crystal, case, functional, remark, d-orbital spin population in the atom's PAW sphere [electrons]
rutile (TiO2), "Ti vacancy defect, charge 0, spin 1, about C1 symmetry, nucleus: Ti with 6 O at 1.75 to 2.41 Å, 3.12 Å from the atom with the most spin", HSE06 hybrid DFT, the state is in doubt, 0.001